DFT results

Sr$_2$ON$_2$ (I4$_1$/amd); hybrid DFT (HSE06); maximum local magnetic moment 0.28 Bohr magnetons; net magnetization 0.00 T
Mn$_3$W (Cmcm), nonmagnetic calculation; DFT (r2SCAN); formation energy 0.47 eV per atom
Bi$_3$SrBa$_2$Li$_3$ (P6$_3$/mcm); hybrid DFT (HSE06); calculated minimum direct energy gap 1.21 eV
Ti8OsCu2Te (P2/c); HSE06+D3; density 7.61 g/cm³; energy above the convex hull of competing phases 38 meV/atom
Bi$_2$Ag$_3$Rb$_2$Cs (R$\bar{3}$m); DFT (r2SCAN); cell volume per atom 36.1 Å^3/atom
Co2PdSn2 (I4/mmm), double counting: fixed, bands: r2scan, kelvin: 600; r2SCAN+DMFT at 600 K with a fixed double counting; share of the density of states projected onto magnetic ions at the poorer gap edge in dynamical mean-field theory (0 if there is no gap or a wide band sets it) 0.00 %
Au$_5$Rb$_2$Cs$_3$ (R$\bar{3}$m); DFT (r2SCAN); magnetic moment per atom 0.00 μ_B/atom
SnTiAs$_2$ (P$\bar{3}$m1), nonmagnetic calculation; r2SCAN+rVV10; formation energy -0.47 eV per atom
Pb$_2$SbBr(0001) (R$\bar{3}$m); DFT (r2SCAN); ionization potential 4.65 eV
TiAlSc$_{16}$Fe$_3$Cu$_{15}$O$_{38}$N (Cm); r2SCAN+U; density 4.57 g/cm³; energy above the convex hull of competing phases 48 meV/atom
Al$_2$MoTi$_3$ (Cmmm); DFT (r2SCAN); bulk modulus 142 GPa
rock-salt LiBr (Fm-3m); r2SCAN+rVV10; calculated minimum direct energy gap 5.92 eV [observed: band gap 7.6 eV (NaCl structure)]